Calculated properties

Cr2Pd3Pt3 in #69 by PBEsol+DMFT (remark: not the ground state) => largest long-lived d-shell local moment in the paramagnetic state 3.852 Bohr magnetons, largest instantaneous d-shell moment m_inst 4.027 Bohr magnetons
Fe6GaTl in P4/mmm, -1.5% biaxial strain in the (001) plane by PBEsol+DMFT => largest long-lived d-shell local moment in the paramagnetic state 1.865 Bohr magnetons, largest instantaneous d-shell moment m_inst 2.352 Bohr magnetons
Fe11Si5 in #221 by PBEsol+DMFT => largest long-lived d-shell local moment in the paramagnetic state 2.369 Bohr magnetons, largest instantaneous d-shell moment m_inst 2.626 Bohr magnetons
Co3Fe in #123 by PBEsol+DMFT (remark: not the ground state) => largest long-lived d-shell local moment in the paramagnetic state 1.532 Bohr magnetons, largest instantaneous d-shell moment m_inst 2.256 Bohr magnetons, m*/m_band 2.263
Ag4Au5Pd in #10 by PBEsol+DMFT => largest long-lived d-shell local moment in the paramagnetic state 0.006 Bohr magnetons, largest instantaneous d-shell moment m_inst 0.593 Bohr magnetons, m*/m_band 1.006
CuIF6 in P3m1 by PBEsol+DMFT => largest long-lived d-shell local moment in the paramagnetic state 0.956 Bohr magnetons, largest instantaneous d-shell moment m_inst 0.995 Bohr magnetons
Al2Co4NiPt in #65 by PBEsol+DMFT => largest long-lived d-shell local moment in the paramagnetic state 0.610 Bohr magnetons, largest instantaneous d-shell moment m_inst 1.522 Bohr magnetons, m*/m_band 1.926
BaVNiP2 in I-4m2, +2% biaxial strain in the (001) plane, other dimensions held by PBEsol+DMFT => largest long-lived d-shell local moment in the paramagnetic state 0.814 Bohr magnetons, largest instantaneous d-shell moment m_inst 2.020 Bohr magnetons, m*/m_band 1.766
TeTi2 in #63 by PBEsol+DMFT => largest long-lived d-shell local moment in the paramagnetic state 0.198 Bohr magnetons, largest instantaneous d-shell moment m_inst 1.681 Bohr magnetons, m*/m_band 1.230
CoMn2Si3 in #65, uniaxially strained by +3% along [100] by PBEsol+DMFT => largest long-lived d-shell local moment in the paramagnetic state 1.495 Bohr magnetons, largest instantaneous d-shell moment m_inst 2.314 Bohr magnetons
O6Sr2TiW in #12, uniaxially strained by -1.6% along [100] by PBEsol+DMFT => largest long-lived d-shell local moment in the paramagnetic state 0.071 Bohr magnetons, largest instantaneous d-shell moment m_inst 1.303 Bohr magnetons, m*/m_band 1.059
Fe3Mn in #194 by PBEsol+DMFT => largest long-lived d-shell local moment in the paramagnetic state 0.310 Bohr magnetons, largest instantaneous d-shell moment m_inst 2.083 Bohr magnetons, m*/m_band 1.512
Ti2PbN in R-3m by PBEsol+DMFT => largest long-lived d-shell local moment in the paramagnetic state 0.132 Bohr magnetons, largest instantaneous d-shell moment m_inst 1.572 Bohr magnetons, m*/m_band 1.206
Cr2O in #60, cell parameters taken from Cr2N by PBEsol+DMFT => largest long-lived d-shell local moment in the paramagnetic state 0.742 Bohr magnetons, largest instantaneous d-shell moment m_inst 2.230 Bohr magnetons, m*/m_band 1.828
MgFe2O3 in Immm, on the lattice of MgCu2O3 by PBEsol+DMFT => largest long-lived d-shell local moment in the paramagnetic state 3.847 Bohr magnetons, largest instantaneous d-shell moment m_inst 3.867 Bohr magnetons
MnNi3 in #139 by PBEsol+DMFT => largest long-lived d-shell local moment in the paramagnetic state 3.292 Bohr magnetons, largest instantaneous d-shell moment m_inst 3.506 Bohr magnetons
Br6TiTl in #148 by PBEsol+DMFT => largest long-lived d-shell local moment in the paramagnetic state 0.041 Bohr magnetons, largest instantaneous d-shell moment m_inst 1.350 Bohr magnetons, m*/m_band 1.014
chromium disulfide in #42, cell parameters taken from VS2 by PBEsol+DMFT => largest long-lived d-shell local moment in the paramagnetic state 0.230 Bohr magnetons, largest instantaneous d-shell moment m_inst 1.997 Bohr magnetons
CoSn4 in #68 by PBEsol+DMFT => largest long-lived d-shell local moment in the paramagnetic state 0.090 Bohr magnetons, largest instantaneous d-shell moment m_inst 1.353 Bohr magnetons, m*/m_band 1.141
chromium nitride in #139, +2% (110) biaxial strain, out-of-plane dimension fixed by PBEsol+DMFT => largest long-lived d-shell local moment in the paramagnetic state 2.813 Bohr magnetons, largest instantaneous d-shell moment m_inst 3.028 Bohr magnetons
LaNiO3 in Pm-3m by PBEsol+DMFT => largest long-lived d-shell local moment in the paramagnetic state 0.493 Bohr magnetons, largest instantaneous d-shell moment m_inst 1.323 Bohr magnetons, m*/m_band 2.538
B4Fe3Mn in #25 by PBEsol+DMFT => largest long-lived d-shell local moment in the paramagnetic state 1.338 Bohr magnetons, largest instantaneous d-shell moment m_inst 2.276 Bohr magnetons, m*/m_band 2.828
Ni2Pt5 in #139, uniaxially strained by +1.5% along [110] by PBEsol+DMFT => largest long-lived d-shell local moment in the paramagnetic state 0.347 Bohr magnetons, largest instantaneous d-shell moment m_inst 1.041 Bohr magnetons, m*/m_band 1.411
PtRhW6 in #123 by PBEsol+DMFT => largest long-lived d-shell local moment in the paramagnetic state 0.057 Bohr magnetons, largest instantaneous d-shell moment m_inst 1.271 Bohr magnetons, m*/m_band 1.015